Simulation summary

1. monoclinic ZrO2 (P21/c), diffusion of interstitial lanthanum, path: the lowest for long-range travel along one line, charge +3: HSE06 (remark: not checked against measurements) migration energy ΔEm 2.07 eV
2. wurtzite AlN, diffusion of interstitial germanium, path: the lowest for long-range travel within one plane, charge 0: HSE06 (remark: not checked against measurements) migration energy ΔEm 1.16 eV
3. Ti2CN (I41/amd), Cu migration by the vacancy mechanism, an ordered alloy, on Ti's site, paired with a vacancy of Ti: RPBE on r2SCAN geometries (remark: not checked against measurements; activation energies built on it missed their lab check) 3D migration barrier 3.15 eV, highest saddle-point energy for solute jumps, relative to the most stable solute–vacancy pair 0.74 eV
4. diffusion of the N vacancy along the (11-22) twin boundary in WC-type TaN: r²SCAN (remark: not checked against measurements) activation energy for migration along [1-100] 2.57 eV, activation energy for migration along [11-2-3] 2.47 eV, migration barrier along the easiest direction, referenced to bulk -1.84 eV, migration barrier in the easiest direction minus the bulk's, plus the segregation energy -3.45 eV
5. hcp Ru, diffusion of interstitial boron, path: the lowest for long-range travel along one line: r²SCAN migration energy ΔEm 1.76 eV
6. Ta2C (P-3m1), Si migration by the vacancy mechanism, on Ta's site, paired with a vacancy of Ta: optB86b-vdW on r2SCAN geometries (remark: not checked against measurements; activation energies built on it missed their lab check) Em in the (001) plane 3.48 eV, upper limit on the migration energy for diffusion in all three dimensions 5.05 eV, highest saddle-point energy for solute jumps, relative to the most stable solute–vacancy pair 3.48 eV
7. Al vacancy on Al/Y-terminated D019 Al3Y(10-10), lowest-energy termination, no surface reconstruction: r²SCAN (remark: this method missed its lab check on pure metals' adatoms; a lower path may exist) hopping barrier across [001] 2.76 eV, ΔEf + ΔEm for diffusive transport perpendicular to [001], stoichiometric crystal at 300 °C 4.00 eV, hopping barrier across [001] measured from the deepest metastable state on the hop path 2.21 eV
8. Hf2Si (I4/mcm), silicon vacancy (V_Si): RPBE (remark: the same calculation in r2SCAN missed its lab check on diffusion in compounds) c-axis migration barrier 1.54 eV, defect formation energy plus migration barrier along the c axis, stoichiometric crystal at 300 °C 3.99 eV
9. Si-site vacancy at the Si-terminated surface of the MnP-type PdSi(011) slab, lowest-energy termination, no surface reconstruction: RPBE (remark: the same calculation in r2SCAN missed its lab check on pure metals' adatoms; this ideal face wouldn't be stable in equilibrium) hopping barrier across [100] 1.08 eV, ΔEf + ΔEm for diffusive transport perpendicular to [100], stoichiometric crystal at 300 °C 1.30 eV
10. osbornite (TiN), migration of the Pd_Ti–V_Ti pair, path: the lowest for long-range travel: RPBE (remark: not checked against measurements) migration energy ΔEm 2.66 eV
11. Au (Fm-3m), Pd migration by the vacancy mechanism, path: the lowest for long-range travel, on Au's site, paired with a vacancy of Au: RPBE migration energy ΔEm 0.90 eV
12. Cu2O (Pn-3m), diffusion of interstitial hydrogen, path: the lowest for long-range travel, charge +1: r²SCAN (remark: not checked against measurements) migration energy ΔEm 0.27 eV, pressure derivative of the migration barrier, dE_m/dP 1.4 Å3, biaxial strain sensitivity of the activation energy for migration, (001) plane, tension positive, signed minimum over orientations -14 meV/%, rate of change of the diffusion barrier with equibiaxial tensile strain in the (001) plane, highest value over orientations 3 meV/%, smallest signed change in migration barrier per unit tensile strain over all orientations, uniaxial stress along [110] -5 meV/%, largest (most positive) strain coefficient of the migration energy among orientations, under uniaxial tension along [110] 1 meV/%
13. Nb4N3 (I4/mmm), diffusion of interstitial tungsten: r²SCAN (remark: not checked against measurements; a lower path may be missing) Em in the (001) plane 2.69 eV, 3D migration barrier 2.78 eV, formation energy of the highest transition state for W migration, referenced to bulk W 10.74 eV
14. cubic In2O3, diffusion of interstitial sulfur, path: the lowest for long-range travel, charge +2: PBEsol (remark: not checked against measurements) migration energy ΔEm 1.31 eV
15. diffusion of the Si vacancy along the coincidence interface of tetragonal WSi2(110) with Ta-terminated WC-type TaN(0001), 4:9 surface unit cells, twist angle 0.2°, in-plane strain in TaN of 3.1% and 2.3%: PBEsol (remark: the same calculation in r2SCAN missed its lab check; an idealized interface) activation energy for migration along [-111] 1.05 eV, Ea for in-plane migration perpendicular to [-111] 1.31 eV, migration barrier along the easiest direction, referenced to bulk 0.37 eV, migration barrier in the easiest direction minus the bulk's, plus the segregation energy -0.88 eV
16. Mo_ad on the Al-terminated (100) surface of Al8Mo3 (C2/m), ideally cleaved surface, lowest-energy termination, cell angle β = 101°: RPBE (remark: the same calculation in r2SCAN missed its lab check on pure metals' adatoms; its lowest form is Mo on Al's site plus Al adatom; a lower path may exist; uses lower magnetic states in which it wasn't relaxed) hopping barrier across [0-10] 2.37 eV, ΔEf + ΔEm for diffusive transport perpendicular to [0-10], stoichiometric crystal at 300 °C 3.38 eV, hopping barrier across [0-10] measured from the deepest metastable state on the hop path 2.25 eV, TS energy across [0-10] relative to the unreconstructed defect 2.13 eV
17. Ir (Fm-3m), vacancy-mediated migration of molybdenum, substituting for Ir, as a complex with a vacant Ir site: PBEsol on r2SCAN geometries (remark: not checked against measurements; a lower, disordered structure isn't counted) 3D migration barrier 2.94 eV, highest saddle-point energy for solute jumps, relative to the most stable solute–vacancy pair 2.94 eV, solute–vacancy binding energy (positive = attractive) -0.14 eV
18. diffusion of the Si vacancy along the coincidence interface of B20 CoSi(001) with Ti(0001), coincidence lattice with 6:15 surface cells, θ = 0°, ε(Ti) = 3.4%, -0.5%: r²SCAN (remark: this method missed its lab check; an idealized interface; metastable, as the host can rebuild around the defect; the host has moments that may be an artifact; not relaxed in its magnetic state; the interface was relaxed in a higher electronic state) activation energy for migration along [010] 1.49 eV
19. Al vacancy on Al/Sc-terminated C15 Al2Sc(110), lowest-energy termination, no surface reconstruction: RPBE (remark: the same calculation in r2SCAN missed its lab check on pure metals' adatoms; its lowest form is Al vacancy plus Al on Sc's site plus Sc on Al's site; uses lower magnetic states in which it wasn't relaxed; this ideal face wouldn't be stable in equilibrium) Em (∥ [-110]) 0.69 eV, E_f + Em, diffusion ∥ [-110], stoichiometric, 300 °C 1.55 eV, energy difference ΔE (saddle point minus unreconstructed defect) for the [-110] migration path 0.69 eV, hopping barrier across [-110] 1.95 eV, ΔEf + ΔEm for diffusive transport perpendicular to [-110], stoichiometric crystal at 300 °C 2.81 eV, TS energy across [-110] relative to the unreconstructed defect 1.95 eV
20. diffusion of the pair of substitutional S and a vacancy on Si sites in bulk C11b WSi2: PBEsol (remark: not checked against measurements) activation barrier for migration 1.22 eV
21. NiSi (Pnma), Ga migration by the interstitial mechanism, axes b < a < c: PBEsol on r2SCAN geometries (remark: not checked against measurements) Em along [010] 1.38 eV, Em in the (100) plane 1.80 eV, 3D migration barrier 1.81 eV, formation energy of the highest transition state for Ga migration, referenced to bulk Ga 4.02 eV
22. GB diffusion of self-interstitial Ni in CsCl-type NiAl along the symmetric Σ5 (310) boundary with tilt axis [001]: r²SCAN (remark: not checked against measurements) activation energy for migration along [001] 1.31 eV
23. V2N (P-31m), vacancy-mediated migration of cobalt, substituting for V, as a complex with a vacant V site: RPBE on r2SCAN geometries (remark: not checked against measurements; a lower path may be missing; activation energies built on it missed their lab check) Em in the (001) plane 2.56 eV, upper limit on the migration energy for diffusion in all three dimensions 2.72 eV, highest saddle-point energy for solute jumps, relative to the most stable solute–vacancy pair 1.91 eV
24. the Hf adatom on Al-terminated D022 Al3Hf(101), ideal cut, lowest-energy termination: PBEsol (remark: the same calculation in r2SCAN missed its lab check on pure metals' adatoms; its lowest form is Hf on Al's site plus Al adatom) Em (∥ [010]) 0.90 eV, E_f + Em, diffusion ∥ [010], stoichiometric, 300 °C 2.42 eV, diffusion barrier along [010] measured from the lowest-energy metastable state on the pathway 0.33 eV